At the RPBE//rev-vdW-DF2 level, CH2CHC(O)CHCHCCH(a) → CHCHC(O)CHCHCCH(a) + H(a) on the Mo(110) facet (remark: not checked against measurements) shows a reaction energy (each species adsorbed separately) of -0.57 eV.
According to PBEsol on r2SCAN+rVV10 geometries, Sc_Al–V_N pair at the 180° (21-30) DW in wurtzite-phase AlN (IDB* inversion domain boundary, kinks every 2½ unit cells, wall step by motion of these kinks, defect charge +1, positions (0.333, 0.667, 0) and (0.667, 0.333, 0) in units of the nonpolar parent's lattice vectors, 1 defect per 82 Å² of wall) (remark: not checked against measurements; uncorrected for its images' field, which can attract the wall) has a binding energy to the wall (positive if they attract) of 0.364 eV and a size of its energy difference between the two domains of 0.000 eV.
According to rev-vdW-DF2//r2SCAN+rVV10, the reaction Cl* + H* → HCl(g) (recombinative desorption; both atoms leave one Si atom) with both atoms from the first of two neighbouring top atoms that aren't dimerised (SiH-Cl and SiH-H) on H-terminated Ge(001)-(2×1) with one monolayer of Si on top, bare only at the reaction site (surface supercell of 2.56 nm²) (remark: not checked against measurements) has a reaction energy (to the separated products) of 2.24 eV, a reaction energy (to the adsorbed products, before desorption) of 2.00 eV and a desorption energy of the gaseous product of 0.24 eV.
According to DD-RSH-CAM, La_Si in alpha-Si3N4 (substitutional on Wyckoff letter c (multiplicity 6), nitrogen coordination number 4, mean neighbour distance 1.74 Å) (remark: the carriers may be the host's own; this method missed its lab check on levels) has an emission width at 300 K (electron capture at charge 0) of 0.76 eV.
According to RPBE on rescaled r2SCAN geometries, a freestanding 0.95-nm-thick (100)-oriented thin film of cubic Rh (space group Fm-3m) (5-layer slab) (remark: this method missed its lab check on elements' work functions) has a work function of 4.91 eV.
At the rev-vdW-DF2 level, one tantalum atom incorporated on the silicon sublattice in the outermost plane of the silicon-terminated (011) face of IrSi (axes chosen so that b < a < c) (remark: this method missed its lab check on pure metals; reference state: a whole plane shifted sideways, so it may depend on the slab's size) shows a segregation energy (from the like site 4.5 Å deep, negative if this site is favored) of 0.48 eV.
At the optB88-vdW//rev-vdW-DF2 level, Hf/N-terminated HfN(100) with adsorbed CH3C (remark: the same calculation in rev-vdW-DF2 missed its lab check; the program warned about an electronic state) shows a formation energy (against CH4(g) and H2(g)) of 2.72 eV.
According to HSE06 (relaxed in HSE06), O2 as a molecular interstitial in an amorphous oxide with cation composition In:Zn = 1:2 (void-adjacent site, q = 0 geometry: triplet O2, d(O–In) = 2.62 Å, no metal bond on the second O) (remark: a learned potential made the glass; not checked against measurements, and a related check on crystals missed; one site in one model) has a transition level below conduction band (0/-2) of 0.54 eV, a transition level below conduction band (0/-1) of 0.69 eV and a transition level below conduction band (-1/-2) of 0.39 eV.
According to HSE06 on r2SCAN geometries, an O atom (bonded to 1 In, 1 Ga and 1 Zn at 1.82 to 2.15 Å) in low-density amorphous InGaZnO4 (5.24 g/cm³) (quenched sample no. 7, free of defects) (remark: such values missed their lab check; a learned potential made the glass) has a quadrupole coupling C_Q of ¹⁷O of 5.40 MHz.
At the DFT-r2SCAN level, a H_i-Na_Zn pair in zincite (ZnO) (charge 0, Cs symmetry, atom: the defect's H, with 1 O as neighbours) shows a single-atom (Einstein) wavenumber (stiffest axis, with all other atoms held) of 3471 cm-1, a single-atom (Einstein) wavenumber (middle axis, with all other atoms held) of 869 cm-1 and a single-atom (Einstein) wavenumber (softest axis, with all other atoms held) of 819 cm-1.
According to transition-state theory on optB88-vdW//r2SCAN+rVV10, MoCl5 adsorbed on a full inhibitor layer of acetic acid (bound by AcOH + OH* → C2H3O2* + H2O; 5.7 per nm²) on native cobalt oxide, modelled as wurtzite CoO(0001) with 5.7 bridging OH/nm² (in-plane cell area 1.40 nm², pressure of the gas 10 Pa) (remark: not checked against measurements; its electronic state is in doubt; the adsorbed precursor is ionized, so this holds only at about one per cell; this method nearly closes the oxide's gap; with estimated vibrations) has a log10 of the equilibrium fractional coverage by the intact molecule, ignoring reactions (400 °C) of -5.2.
According to rev-vdW-DF2, the decomposition of the HI adsorbate to H and I adatoms on mixed Co/Si-terminated CoSi(100) (remark: this method missed its lab check; the saddle is mainly another motion than the bond's breaking) has an activation barrier from the adsorbed reactant of 0.05 eV and an energy of the transition state relative to the gas-phase reactant of -0.72 eV.